Computed values

Within PW91, the (010) face of ordered RuP0.5As0.5 in Pmn21, #31 (16.9 Å film) (remark: doubtful: it includes the strain energy of another functional's geometry) is found to have a surface energy of 1.69 J/m^2.
The (010) face of orthorhombic Mo2NiB2 (9.0 Å film) was studied in SevenNet-l3i5 (machine-learned potential), where its surface energy equals 3.07 J/m^2.
Within PBE+D3, the (110) face of zinc-blende GaP (11.7 Å film) (remark: doubtful: it includes the strain energy of another functional's geometry) is found to have a surface energy of 0.99 J/m^2. In the lab, the (110) surface of GaP (F-43m) shows a surface energy of 1.9 J/m² (zinc-blende, (110) face).
Within PET-OMat-S (machine-learned potential), the (100) face of HfTiGeSi3 in C2, #5 (4.3 Å film) is found to have a surface energy of 1.27 J/m^2.
Within DFT (LDA), the (010) face of Mo3Al in Immm, #71 (8.8 Å film) (remark: doubtful: it includes the strain energy of another functional's geometry) is found to have a surface energy of 2.75 J/m^2.
The (100) face of Zr2Au in I4/mmm, #139 (5.0 Å film) was studied in r2SCAN+rVV10 (remark: doubtful: it includes the strain energy of another functional's geometry), where its surface energy equals 2.08 J/m^2.
Within DFT-PBEsol, the (0001) face of omega-Zr in P6/mmm, #191 (11.4 Å film) is found to have a surface energy of 2.22 J/m^2. Measurements on Zr (α (hcp), P63/mmc) find a mean surface energy of 1.9 J/m².
Within DFT (LDA), the (11-20) surface of AuInTe2 in P3m1 (9.1 Å film) (remark: doubtful: it includes the strain energy of another functional's geometry) is found to have a surface energy of 0.22 J/m^2.
Within SevenNet-0 (machine-learned potential), the (11-20) face of ferroelectric LiTaO3 (7.8 Å film) is found to have a surface energy of 1.19 J/m^2.
The (11-20) face of LiFeN in P63mc, #186 (8.8 Å film) was studied in PET-OMat-S (machine-learned potential), where its surface energy equals 1.16 J/m^2.
Within SevenNet-l3i5 (machine-learned potential), the (11-20) face of ScZn2Te3H in P-6m2, #187 (7.8 Å film) is found to have a surface energy of -0.17 J/m^2.
Within DFT (LDA), the (100) face of HfVSi in P4/nmm, #129 (7.2 Å film) (remark: doubtful: it includes the strain energy of another functional's geometry) is found to have a surface energy of 2.92 J/m^2.
The (11-20) face of wurtzite InSb (4.7 Å film) was studied in DFT (LDA) (remark: doubtful: it includes the strain energy of another functional's geometry), where its surface energy equals 0.44 J/m^2.
Within PET-OMat-S (machine-learned potential), the (010) face of InGaAlP3 in Imm2, #44 (9.9 Å film) is found to have a surface energy of 0.73 J/m^2.
Within AM05, the (001) face of bcc Ta (21.3 Å film) (remark: doubtful: it includes the strain energy of another functional's geometry) is found to have a surface energy of 2.75 J/m^2. In experiments on Ta (Im-3m), the mean surface energy is 2.5 J/m² (solid-vapor, at the melting point).
The (010) face of CdMnZnTe3 in Imm2, #44 (6.6 Å film) was studied in PW91+U (remark: doubtful: it includes the strain energy of another functional's geometry), where its surface energy equals 0.27 J/m^2.
Within MACE-MPA-0 (machine-learned potential), the (11-20) surface of Ge3C in P-6m2 (3.6 Å film) is found to have a surface energy of 0.24 J/m^2.
The (10-10) face of hexagonal InN (12.4 Å film) was studied in DFT-PBE, where its surface energy equals 1.20 J/m^2.
Within DFT-r2SCAN, the (100) face of HfTi5N6 in C2/m, #12 (6.5 Å film) is found to have a surface energy of 1.73 J/m^2.
Within PET-OMAD-S (machine-learned potential), the (110) face of zinc-blende GaBi (13.4 Å film) is found to have a surface energy of 0.35 J/m^2.
The (010) face of TiW in Cmmm, #65 (9.1 Å film) was studied in PET-MAD-S 1.6 (machine-learned potential), where its surface energy equals 2.62 J/m^2.
The (010) surface of NbW2Mo2 in Fmm2 (4.5 Å film) was studied in DFT-PBEsol, where its surface energy equals 3.09 J/m^2.
The (11-20) surface of CaTlScN2 in R3m (6.8 Å film) was studied in DFT-PBEsol, where its surface energy equals 1.35 J/m^2.
The (111) face of Ag3Zn in Pm-3m, #221 (4.6 Å film) was studied in DFT-PBE, where its surface energy equals 0.90 J/m^2.